* ferroelectric LiTaO3 (R3c), Pt on Ta's site: DD-RSH-CAM distance from the Pt atom to its nearest neighbour, O (charge 0) 1.93 Å, displacement of the Pt atom from the lattice site (charge 0) 0.13 Å, distance from the Pt atom to its nearest neighbour, O (charge -1) 1.98 Å, displacement of the Pt atom from the lattice site (charge -1) 0.11 Å, distance from the Pt atom to its nearest neighbour, O (charge -2) 2.00 Å, displacement of the Pt atom from the lattice site (charge -2) 0.10 Å
* macedonite (lead(II) titanate), Ti-site Pt (Pt_Ti): HSE distance from the Pt atom to its nearest neighbour, O (charge +1) 1.87 Å, displacement of the Pt atom from the lattice site (charge +1) 0.43 Å, distance from the Pt atom to its nearest neighbour, O (charge 0) 1.96 Å, displacement of the Pt atom from the lattice site (charge 0) 0.37 Å, distance from the Pt atom to its nearest neighbour, O (charge -2) 2.00 Å, displacement of the Pt atom from the lattice site (charge -2) 0.27 Å